DFT results

GGA-PBEsol predicts that Sc2AlGaN4 (space group P3m1) (1 + 1 superlattice) has a Voigt–Reuss–Hill shear modulus of 60.25 GPa, an aggregate Young's modulus Y (VRH) of 160.7 GPa, a stiffness matrix element C11 of 264.9 GPa, a stiffness matrix element C12 of 122.5 GPa, a stiffness matrix element C13 of 126.0 GPa and a stiffness matrix element C33 of 187.3 GPa. PET-OMat-S (machine-learned potential) predicts that In2Al2SbAsP2 (space group Pmm2) (1 + 1 superlattice) has a Voigt–Reuss–Hill shear modulus of 30.03 GPa and an aggregate Young's modulus Y (VRH) of 76.73 GPa. revPBE predicts that CuAu-ordered Ga2SbAs (space group P-4m2) (1 + 1 superlattice) (remark: doubtful) has a Voigt–Reuss–Hill shear modulus of 30.15 GPa, an aggregate Young's modulus Y (VRH) of 75.09 GPa, a Poisson's ratio ν_H in the Hill approximation of 0.245, a Vickers hardness (empirical model) of 4.552 GPa, a longitudinal sound velocity v_l (polycrystalline) of 4.198 km/s and a speed of sound (shear waves, polycrystal) of 2.438 km/s. SevenNet-l3i5 (machine-learned potential) predicts that CuCoNiGe2 (space group Pm) (2 + 2 superlattice) has a Voigt–Reuss–Hill shear modulus of 49.86 GPa, an aggregate Young's modulus Y (VRH) of 134.9 GPa, a Γ-point frequency of the computational cell's topmost phonon branch of 292.2 cm^-1, a Poisson's ratio ν_H in the Hill approximation of 0.353, a longitudinal sound velocity v_l (polycrystalline) of 5.125 km/s and a speed of sound (shear waves, polycrystal) of 2.445 km/s. PET-OMAD-S (machine-learned potential) predicts that Ba2AgAuBi2 (space group P-3m1) (2 + 2 superlattice) has a Voigt–Reuss–Hill shear modulus of 22.96 GPa, an aggregate Young's modulus Y (VRH) of 57.43 GPa, a Poisson's ratio ν_H in the Hill approximation of 0.251, a longitudinal sound velocity v_l (polycrystalline) of 2.826 km/s, a speed of sound (shear waves, polycrystal) of 1.630 km/s and a Debye temperature derived from elastic moduli of 169.8 K. SevenNet-0+D3(BJ) (machine-learned potential) predicts that LiCuTa2O6 (space group R-3) (2 + 2 superlattice) has a Voigt–Reuss–Hill shear modulus of 71.88 GPa, an aggregate Young's modulus Y (VRH) of 190.5 GPa, a Poisson's ratio ν_H in the Hill approximation of 0.325, a longitudinal sound velocity v_l (polycrystalline) of 5.876 km/s, a speed of sound (shear waves, polycrystal) of 2.991 km/s and a Debye temperature derived from elastic moduli of 449.8 K. PET-OMAD-S+D3(BJ) (machine-learned potential) gives K4BrClI2 (space group P21/m) (2 + 2 superlattice) a Voigt–Reuss–Hill shear modulus of 7.87 GPa and an aggregate Young's modulus Y (VRH) of 20.43 GPa. MACE-MPA-0 (machine-learned potential) gives Mg2SnSiO6 (space group R3) a Voigt–Reuss–Hill shear modulus of 109.1 GPa, an aggregate Young's modulus Y (VRH) of 275.0 GPa, a stiffness matrix element C11 of 352.6 GPa, a stiffness matrix element C12 of 123.0 GPa, a stiffness matrix element C13 of 116.0 GPa and a stiffness matrix element C33 of 308.9 GPa. MACE-MPA-0 (machine-learned potential) gives NiVPt (space group P4/mmm) (2 + 2 superlattice) a Voigt–Reuss–Hill shear modulus of 21.42 GPa, an aggregate Young's modulus Y (VRH) of 61.30 GPa, a Poisson's ratio ν_H in the Hill approximation of 0.431, a longitudinal sound velocity v_l (polycrystalline) of 3.986 km/s, a speed of sound (shear waves, polycrystal) of 1.389 km/s and a Debye temperature derived from elastic moduli of 189.8 K. PET-OMat-S (machine-learned potential) gives Co2NiPtGe2Si2 (space group Pmm2) (1 + 1 superlattice) (remark: doubtful) a Voigt–Reuss–Hill shear modulus of 56.46 GPa, an aggregate Young's modulus Y (VRH) of 152.3 GPa, a stiffness matrix element C11 of 187.8 GPa, a stiffness matrix element C12 of 165.4 GPa, a stiffness matrix element C13 of 126.1 GPa and a stiffness matrix element C33 of 322.0 GPa. MACE-MPA-0 (machine-learned potential) gives NiRuGeSi (space group P1) (2 + 2 superlattice) a Voigt–Reuss–Hill shear modulus of 74.16 GPa, an aggregate Young's modulus Y (VRH) of 194.5 GPa and a Γ-point frequency of the computational cell's topmost phonon branch of 356.1 cm^-1. MACE-MPA-0 (machine-learned potential) predicts that MgGeAsP (space group P-4) (2 + 2 superlattice) has a Voigt–Reuss–Hill shear modulus of 21.26 GPa, an aggregate Young's modulus Y (VRH) of 57.30 GPa, a Poisson's ratio ν_H in the Hill approximation of 0.347, a longitudinal sound velocity v_l (polycrystalline) of 5.080 km/s, a speed of sound (shear waves, polycrystal) of 2.457 km/s and a Debye temperature derived from elastic moduli of 285.4 K. EAM (force field) gives TiWAl2Co2 (space group Imm2) (1 + 1 superlattice) (remark: doubtful: it relaxed to a cell whose proportions differ from the given one's by over 8%) a Voigt–Reuss–Hill shear modulus of 48.21 GPa, an aggregate Young's modulus Y (VRH) of 130.2 GPa and a Γ-point frequency of the computational cell's topmost phonon branch of 464.9 cm^-1. PET-MAD-S 1.6 (machine-learned potential) predicts that WSiGe (space group Cmme) (2 + 2 superlattice) has a Voigt–Reuss–Hill shear modulus of 154.2 GPa, an aggregate Young's modulus Y (VRH) of 363.5 GPa, a Poisson's ratio ν_H in the Hill approximation of 0.179, a longitudinal sound velocity v_l (polycrystalline) of 5.961 km/s, a speed of sound (shear waves, polycrystal) of 3.729 km/s and a Debye temperature derived from elastic moduli of 504.9 K. MACE-MPA-0 (machine-learned potential) predicts that HfSnGeSiO8 (space group Cmm2) (1 + 1 superlattice) has a Voigt–Reuss–Hill shear modulus of 116.3 GPa, an aggregate Young's modulus Y (VRH) of 295.3 GPa, a Γ-point frequency of the computational cell's topmost phonon branch of 810.6 cm^-1, a Poisson's ratio ν_H in the Hill approximation of 0.270, a longitudinal sound velocity v_l (polycrystalline) of 7.338 km/s and a speed of sound (shear waves, polycrystal) of 4.121 km/s. MACE-MPA-0+D3(BJ) (machine-learned potential) predicts that CeHfO4 (space group P4/mmm) (1 + 1 superlattice) has a Voigt–Reuss–Hill shear modulus of 74.58 GPa, an aggregate Young's modulus Y (VRH) of 201.2 GPa, a Poisson's ratio ν_H in the Hill approximation of 0.349, a longitudinal sound velocity v_l (polycrystalline) of 6.039 km/s, a speed of sound (shear waves, polycrystal) of 2.911 km/s and a Debye temperature derived from elastic moduli of 425.2 K. MACE-MPA-0 (machine-learned potential) gives Ba2ZrPbO6 (space group P4/mmm) (1 + 1 superlattice) a Voigt–Reuss–Hill shear modulus of 64.83 GPa, an aggregate Young's modulus Y (VRH) of 164.6 GPa, a Poisson's ratio ν_H in the Hill approximation of 0.270, a longitudinal sound velocity v_l (polycrystalline) of 5.428 km/s, a speed of sound (shear waves, polycrystal) of 3.048 km/s and a Debye temperature derived from elastic moduli of 401.4 K. PET-MAD-S 1.6+D3(BJ) (machine-learned potential) predicts that AlAsS2Se2 (space group P-4) has a Voigt–Reuss–Hill shear modulus of 7.30 GPa, an aggregate Young's modulus Y (VRH) of 19.38 GPa, a stiffness matrix element C11 of 63.95 GPa, a stiffness matrix element C12 of 1.10 GPa, a stiffness matrix element C13 of 11.31 GPa and a stiffness matrix element C33 of 17.39 GPa. PET-OMAD-S (machine-learned potential) gives Y2PtAuZn2 (space group P4mm) (1 + 1 superlattice) a Voigt–Reuss–Hill shear modulus of 25.63 GPa and an aggregate Young's modulus Y (VRH) of 70.63 GPa. PET-OMAD-S (machine-learned potential) predicts that NbReP2 (space group Pmm2) has a Voigt–Reuss–Hill shear modulus of 94.85 GPa, an aggregate Young's modulus Y (VRH) of 247.7 GPa and a Γ-point frequency of the computational cell's topmost phonon branch of 412.8 cm^-1. MACE-MPA-0 (machine-learned potential) predicts that Ta4MoWCo2 (space group P4/nmm) (2 + 2 superlattice) has a Voigt–Reuss–Hill shear modulus of 87.80 GPa, an aggregate Young's modulus Y (VRH) of 235.4 GPa, a Poisson's ratio ν_H in the Hill approximation of 0.341, a longitudinal sound velocity v_l (polycrystalline) of 4.938 km/s, a speed of sound (shear waves, polycrystal) of 2.427 km/s and a Debye temperature derived from elastic moduli of 324.6 K. SevenNet-0 (machine-learned potential) gives Co2Ni2GeSi3 (space group Pm) a Voigt–Reuss–Hill shear modulus of 44.12 GPa and an aggregate Young's modulus Y (VRH) of 121.9 GPa. MACE-MPA-0 (machine-learned potential) gives Mg2Zn2SSe2Te (space group P-421m) (2 + 2 superlattice) a Voigt–Reuss–Hill shear modulus of 20.55 GPa and an aggregate Young's modulus Y (VRH) of 54.08 GPa. GGA-PBEsol gives Al2AsP (space group P3m1) (3 + 3 superlattice) a Voigt–Reuss–Hill shear modulus of 42.45 GPa, an aggregate Young's modulus Y (VRH) of 108.0 GPa, a Poisson's ratio ν_H in the Hill approximation of 0.273, a Vickers hardness (empirical model) of 6.410 GPa, a longitudinal sound velocity v_l (polycrystalline) of 6.659 km/s and a speed of sound (shear waves, polycrystal) of 3.722 km/s.